First-principles data

| Crystal | Case | Theory | Remark | Result |
|---|---|---|---|---|
| aluminum at the coincidence-lattice interface between the (001) faces of Mo and TiN | one solute atom per 0.79 nm², matched at 8:9 surface cells, rotated by 45°, TiN strained by -0.7% and -0.7% | PBEsol | the same calculation in r2SCAN missed its lab check; an idealized interface, with no sites tried inside the TiN | change in ideal work of separation per segregant atom, Rice-Wang thermodynamic model, segregant on the Mo fracture surface (negative if embrittling) -0.16 eV |
| Cl segregant at the N-terminated Cu(111)/WC-type TaN(0001) coincidence interface | one solute atom per 0.66 nm², matched at 4:3 surface cells, rotated by 30°, TaN strained by -0.6% and -0.6% | r2SCAN | this method missed its lab check; an idealized interface, with no sites tried inside the TaN; the fracture surfaces are metastable; the host has moments that may be an artifact | Δ(2γ_int) per solute atom in the Rice-Wang model, solute on the TaN fracture surface (negative = embrittling) -5.15 eV; ΔW_sep/A, solute on the TaN fracture surface -1.24 J m-2 |
| Ti substituting for Si at the (011) twin boundary in MnP-type NiSi | one solute atom per 0.66 nm² | r2SCAN | not checked against measurements | solute-induced change in the work of separation per solute atom in the Rice-Wang model, lowest-energy site on either fracture surface (negative = embrittling) -0.21 eV; change in ideal work of separation per area, solute in its most stable free-surface site on either side -0.05 J m-2; E_seg^FS (substitutional in bulk NiSi → lowest-energy site on either fracture surface, negative = bound) -0.16 eV |
| Ru substituting for Al at the Σ3 (111)[1-10] symmetric tilt grain boundary in IrAl with the CsCl structure | one solute atom per 0.62 nm² | PBEsol | not checked against measurements; the fracture surfaces are metastable | solute-induced change in the work of separation per solute atom in the Rice-Wang model, lowest-energy site on either fracture surface (negative = embrittling) 0.23 eV |
| substitutional Mo on Ti sites at the (011) twin boundary of C54-TiSi2 | one solute atom per 1.13 nm², with a the shortest axis and c the longest | RPBE | not checked against measurements | solute-induced change in the work of separation per solute atom in the Rice-Wang model, lowest-energy site on either fracture surface (negative = embrittling) -0.09 eV |
| Mo(110)/BCC Ta(110) coincidence interface doped with Cu | one solute atom per 0.63 nm², matched at 9:8 surface cells, rotated by 19.5°, Ta strained by 1.1% and 1.1% | r2SCAN | this method missed its lab check; an idealized interface, with no sites tried inside the Ta; an atom of the conductor has entered the other material | change in ideal work of separation per segregant atom, Rice-Wang thermodynamic model, segregant on the Ta fracture surface (negative if embrittling) -1.37 eV; solute-induced change in work of separation, with the solute on the Ta side after fracture -0.35 J m-2 |
| interstitial N at the coincidence interface of Pnma NiSi(010) with Ta-terminated WC-type TaN(0001) | one solute atom per 1.42 nm², matched at 5:19 surface cells, rotated by 7.4°, TaN strained by 3.5% and -3% | RPBE | the same calculation in r2SCAN missed its lab check; an idealized interface, with no sites tried inside the TaN; the conductor would break within itself first | Δ(2γ_int) per solute atom in the Rice-Wang model, solute on the NiSi fracture surface (negative = embrittling) 0.49 eV |
| O at the Ir(111)/Ti(0001) coincidence interface | one solute atom per 1.02 nm², matched at 16:13 surface cells, rotated by 13.9°, Ti strained by 2.7% and 2.7% | RPBE | the same calculation in r2SCAN missed its lab check; an idealized interface, with no sites tried inside the Ti; the interface's composition is only metastable; a lower structure may exist; a lower, rearranged form isn't counted; the conductor would break within itself first | change in ideal work of separation per segregant atom, Rice-Wang thermodynamic model, segregant on the Ir fracture surface (negative if embrittling) 2.58 eV |
| W impurity at the (11-21) symmetric tilt boundary with [1-100] tilt axis in hexagonal close-packed Ru | one solute atom per 0.84 nm² | r2SCAN | only its sign was checked against measurements; the host has moments that may be an artifact | solute-induced change in the work of separation per solute atom in the Rice-Wang model, lowest-energy site on either fracture surface (negative = embrittling) -0.11 eV; change in ideal work of separation per area, solute in its most stable free-surface site on either side -0.02 J m-2 |
| S at the coincidence-site interface joining Rh(111) to TiN(001) | one solute atom per 1.00 nm², matched at 16:11 surface cells, rotated by 4.3°, TiN strained by 2.4% and -0.8% | r2SCAN | this method missed its lab check; an idealized interface, with no sites tried inside the TiN; the host has moments that may be an artifact | Δ(2γ_int) per solute atom in the Rice-Wang model, solute on the TiN fracture surface (negative = embrittling) -0.71 eV; ΔW_sep/A, solute on the TiN fracture surface -0.11 J m-2 |
| C at the Cu(111)/Ta2N(0001) coincidence interface (trigonal Ta2N, Ta-terminated) | one solute atom per 0.72 nm², matched at 13:9 surface cells, rotated by 13.9°, Ta2N strained by -1.2% and -1.2% | r2SCAN | this method missed its lab check; an idealized interface, with no sites tried inside the Ta2N; the conductor would break within itself first | change in ideal work of separation per segregant atom, Rice-Wang thermodynamic model, segregant on the Cu fracture surface (negative if embrittling) 1.72 eV; solute-induced change in work of separation, with the solute on the Cu side after fracture 0.38 J m-2 |
| P substituting for Sc at the coincidence interface of Al3Sc(111) with Ti-terminated TiN(111) | one solute atom per 0.87 nm², matched at 1:4 surface cells, rotated by 0°, TiN strained by -3.4% and -3.4% | r2SCAN | this method missed its lab check; an idealized interface, with no sites tried inside the TiN; the conductor would break within itself first | Δ(2γ_int) per solute atom in the Rice-Wang model, solute on the TiN fracture surface (negative = embrittling) -0.38 eV; ΔW_sep/A, solute on the TiN fracture surface -0.07 J m-2 |
| Sn substituting for Al at the (211) twin boundary in θ-CuAl2 | one solute atom per 0.74 nm² | PBEsol | not checked against measurements | Δ(2γ_int) per solute atom in the Rice-Wang model, solute in the as-cleaved position (negative = embrittling) -0.30 eV |
| Pd at the Σ13 (510)[001] symmetric tilt grain boundary in bcc Mo | one solute atom per 0.76 nm² | RPBE | only its sign in r2SCAN was checked against measurements | solute-induced change in the work of separation per solute atom in the Rice-Wang model, lowest-energy site on either fracture surface (negative = embrittling) -1.18 eV |
| Al_Ni substitution at the CSL Σ5 (310)[001] symmetric tilt boundary in CaF2-structured NiSi2 | one solute atom per 0.92 nm² | PBEsol | not checked against measurements; the fracture surfaces are metastable; the cut leaves faces that lie above the crystal's plain ones | Δ(2γ_int) per solute atom in the Rice-Wang model, solute in the as-cleaved position (negative = embrittling) -0.31 eV |
| interstitial C at the coincidence interface of Al3Sc(111) with Si-terminated 3C-SiC(111) | one solute atom per 1.16 nm², matched at 4:13 surface cells, rotated by 13.9°, SiC strained by 4.1% and 4.1% | RPBE | the same calculation in r2SCAN missed its lab check; an idealized interface, with no sites tried inside the SiC; the conductor would break within itself first; includes a transfer of charge that parted faces wouldn't have | Δ(2γ_int) per solute atom in the Rice-Wang model, solute on the SiC fracture surface (negative = embrittling) 0.58 eV |
| antimony substituted for silicon at the (112)[1-10] symmetrical tilt grain boundary in C11b-structured MoSi2 | one solute atom per 0.82 nm² | r2SCAN | not checked against measurements | solute-induced change in the work of separation per solute atom in the Rice-Wang model, lowest-energy site on either fracture surface (negative = embrittling) -2.00 eV; change in ideal work of separation per area, solute in its most stable free-surface site on either side -0.39 J m-2; E_seg^FS (substitutional in bulk MoSi2 → lowest-energy site on either fracture surface, negative = bound) -2.90 eV |
| Zn impurity at the fcc-Cu Σ13(320)[001] STGB | one solute atom per 0.69 nm² | PBEsol | only its sign in r2SCAN was checked against measurements | Δ(2γ_int) per solute atom in the Rice-Wang model, solute in the as-cleaved position (negative = embrittling) -0.14 eV |
| sulfur substituting for cobalt at the Σ3 (112)[1-10] symmetric tilt grain boundary in fluorite CoSi2 | one solute atom per 1.04 nm² | PBEsol | not checked against measurements; the fracture surfaces are metastable | solute-induced change in the work of separation per solute atom in the Rice-Wang model, lowest-energy site on either fracture surface (negative = embrittling) -2.98 eV |
| Mo at the coincidence interface of Ru(0001) with Si-terminated 3C-SiC(111) | one solute atom per 0.76 nm², matched at 4:3 surface cells, rotated by 30°, SiC strained by 1.4% and 1.4% | PBEsol | the same calculation in r2SCAN missed its lab check; an idealized interface, with no sites tried inside the SiC; includes a transfer of charge that parted faces wouldn't have | Δ(2γ_int) per solute atom in the Rice-Wang model, solute on the SiC fracture surface (negative = embrittling) 1.96 eV |
| interstitial O at the coincidence interface of B20 CoSi(001) with Ti-terminated TiN(111) | one solute atom per 1.15 nm², matched at 6:15 surface cells, rotated by 0°, TiN strained by 1.5% and -2.4% | r2SCAN | this method missed its lab check; an idealized interface, with no sites tried inside the TiN; may not be fully relaxed; the host has moments that may be an artifact; the interface was relaxed in a higher electronic state; the conductor would break within itself first | Δ(2γ_int) per solute atom in the Rice-Wang model, solute on the CoSi fracture surface (negative = embrittling) -0.05 eV; ΔW_sep/A, solute on the CoSi fracture surface -0.01 J m-2 |
| O at the coincidence interface of Ru(0001) with O-terminated α-quartz SiO2(0001) | one solute atom per 0.82 nm², matched at 13:4 surface cells, rotated by 13.9°, SiO2 strained by -0.9% and -0.9% | RPBE | the same calculation in r2SCAN missed its lab check; an idealized interface, with no sites tried inside the SiO2; the fracture surfaces are metastable; the bare oxygen-rich face may have a lower form | change in ideal work of separation per segregant atom, Rice-Wang thermodynamic model, segregant on the Ru fracture surface (negative if embrittling) -0.96 eV |
| Al-substituting S at the [001] symmetric tilt Σ5 (310) grain boundary in CsCl-type RhAl | one solute atom per 0.84 nm² | r2SCAN | not checked against measurements | solute-induced change in the work of separation per solute atom in the Rice-Wang model, lowest-energy site on either fracture surface (negative = embrittling) -2.10 eV; change in ideal work of separation per area, solute in its most stable free-surface site on either side -0.40 J m-2; E_seg^FS (substitutional in bulk RhAl → lowest-energy site on either fracture surface, negative = bound) -4.13 eV |
| Cl on the Al site at the coincidence interface between RhAl(110) and O-terminated α-quartz SiO2(0001) | one solute atom per 1.25 nm², matched at 10:6 surface cells, rotated by 0°, SiO2 strained by 0.9% and -1.1% | r2SCAN | this method missed its lab check; an idealized interface, with no sites tried inside the SiO2; the partner has distorted; a lower structure may exist; a lower, rearranged form isn't counted; the conductor would break within itself first; the fracture surfaces are metastable; the bare oxygen-rich face may have a lower form | Δ(2γ_int) per solute atom in the Rice-Wang model, solute on the RhAl fracture surface (negative = embrittling) -3.91 eV; ΔW_sep/A, solute on the RhAl fracture surface -0.50 J m-2 |